Simulation summary

formula & symmetry & functional & CBM effective mass [m0] \\
\hline
Be3 Mg1 S6 Zn2 & Pc & r²SCAN, without spin-orbit coupling, over all directions & 0.57 \\